Computed values

crystal; system; method; Gd–Se nearest-neighbour bond length for charge +1 [angstrom]; Gd off-site displacement, q = +1 [angstrom]
wurtzite CdSe; substitutional Gd impurity at the Cd site; DD-RSH-CAM; 2.75; 0.07